DFT results

Task: estimate the r²SCAN result for an O atom (bonded to 2 In and 1 Zn; 2.73 Å from the defect) at interstitial H (charge +1; as a hydroxyl; nearest metals Zn at 2.5 Å, In at 2.6 Å, In at 2.6 Å, In at 3.0 Å and Zn at 3.2 Å) in amorphous oxide of In and Zn in the atomic ratio 5:1 (remark: such values missed their lab check; a learned potential made the glass).
Answer: nuclear quadrupole coupling constant C_Q of ¹⁷O 5.07 MHz and quadrupolar asymmetry parameter ηQ 0.15